Computed values

Calculations on the reaction Ru(hfac)2(CO)2* → Ru(hfac)(CO)2* + hfac* on Ru(0001) precovered with 3.8 NH per nm² (1.59 nm² cell, hfac: hexafluoroacetylacetonate) with rev-vdW-DF2 (remark: this method missed its lab check on clean surfaces' barriers; the clean surface was searched harder than the layer; DFT didn't follow the whole path; the clean surface's value is doubtful; it binds differently on the clean surface) yield an energy of the transition state less that on the clean surface, both relative to the gas of 0.09 eV.

Calculations on the decomposition of (CH3)2NNH2* to CH3N(CH2)NH2* + H* over Rh(111) in the presence of coadsorbed cyclopentadienyl (Cp) at 1.9 nm⁻² (1.57 nm² of surface per periodic cell) with r²SCAN+rVV10//rev-vdW-DF2 (remark: the same calculation in rev-vdW-DF2 missed its lab check on clean surfaces' barriers; the slab's lower magnetic state isn't used; the clean surface's cell may differ in width) yield an energy of the transition state less that on the clean surface, both relative to the gas of 0.54 eV.

With r²SCAN+rVV10//rev-vdW-DF2, we obtain for the reaction Mo(PF3)6* → Mo(PF3)5* + PF3* on Mo(110) precovered with 4.6 N per nm² (1.75 nm² cell) (remark: the same calculation in rev-vdW-DF2 missed its lab check on clean surfaces' barriers; the layer rearranges into a higher form than its reference, and a lower one may exist; the search may have missed a lower arrangement of the layer; only an estimate, as no saddle converged; the clean surface's cell may differ in width; the clean surface's value is doubtful) an energy of the transition state less that on the clean surface, both relative to the gas of 0.95 eV.

With rev-vdW-DF2, we obtain for the dissociation of adsorbed SiH3Cl into adsorbed SiH3 and Cl on Co/Si-terminated CoSi(100) at a preadsorbed Si coverage of 13.7 nm⁻² (1.17 nm² of surface per periodic cell) (remark: this method missed its lab check on clean surfaces' barriers; it binds differently on the clean surface) an energy of the transition state less that on the clean surface, both relative to the gas of 1.42 eV.

With rev-vdW-DF2, we obtain for the reaction Ni(CH2CHCH2)(Cp)* → Ni(CH2CHCH)(Cp)* + H* on Ni-terminated δ-Ni2Si(100) (axes b < a < c) precovered with 3.8 Cl per nm² (1.05 nm² of surface per periodic cell) (remark: this method missed its lab check on clean surfaces' barriers; the barrier may be too high, as the path starts above the reactants' lowest state; the layer rearranges into a higher form than its reference, and a lower one may exist; it binds differently on the clean surface) an energy of the transition state less that on the clean surface, both relative to the gas of 0.99 eV.

With rev-vdW-DF2, we obtain for Cl loss from SiCl4* to give SiCl3* and Cl* on the Si-terminated (111) facet of CoSi2 already carrying 16.1 Si adatoms per nm² (1.12 nm² of surface per periodic cell) (remark: this method missed its lab check on clean surfaces' barriers; it binds differently on the clean surface) an energy of the transition state less that on the clean surface, both relative to the gas of -0.29 eV.

With optB88-vdW//rev-vdW-DF2, we obtain for the reaction TiI4* → TiI3* + I* on Al-terminated γ-TiAl(110) precovered with 17.5 Al per nm² (1.37 nm² of surface per periodic cell) (remark: the same calculation in rev-vdW-DF2 missed its lab check on clean surfaces' barriers; it binds differently on the clean surface; DFT didn't follow the whole path; the clean surface's value is doubtful) an energy of the transition state less that on the clean surface, both relative to the gas of -1.05 eV.

Calculations on the dissociation of adsorbed AlH(CH3)2 into adsorbed Al(CH3)2 and H on Al/Co-terminated CoAl(110) with 6.6 preadsorbed Cl atoms per nm² (0.91 nm² of surface per periodic cell) with optB88-vdW//rev-vdW-DF2 (remark: the same calculation in rev-vdW-DF2 missed its lab check on clean surfaces' barriers; it binds differently on the clean surface) yield an energy of the transition state less that on the clean surface, both relative to the gas of 0.69 eV.